Calculated properties

When PbMn₂Cl₆ (P3̄1m, no. 162) is calculated with PBEsol+DMFT, the maximum PM-phase persistent d-shell moment is 4.850 μB and the largest instantaneous d-shell moment m_inst is 4.865 μB.